Calculated properties

When Sn$_{4}$Ag$_{4}$La$_{3}$ (Immm) is calculated with DFT-r2SCAN, the average volume per atom is 25.4 Å^3/atom.
We ran r2SCAN+rVV10 fit to orders on NaMnBi (P4/nmm) (transition: Néel) and found that its paramagnetic Curie temperature θ$_{p}$ by total-energy mapping of magnetic orders is -1405 K, its spin-wave bandwidth from exchange constants fitted to magnetic orderings is 111 meV and its spin-wave speed c from a spin model fitted to the energies of magnetic orderings is 25.1 km s⁻¹.